Ag1 C2 Mg1 [P-6m2, no. 187], under an applied pressure of 6 GPa by PBE → DOS near EF (about ±0.2 eV) 0.280 states/eV per atom, avg. Fermi velocity vF 8.040 10⁵ m/s
ordered K0.5Li0.5HTe [Pm, no. 6], ε_[001] = +1.6%, uniaxial by optB88-vdW → calculated VBM–CBM gap 2.21 eV
NbGa3 [I4/mmm], at 5 GPa by PBE → DOS near EF (about ±0.2 eV) 0.158 states/eV per atom, avg. Fermi velocity vF 3.486 10⁵ m/s
Cu1 Ga1 N2 Rb1 [P-4m2, no. 115], cell parameters taken from RbScCuN2 by LDA → mean nearest-neighbor separation 2.212 Å, mean bond length between the Ga site and its 4 nearest neighbours 1.994 Å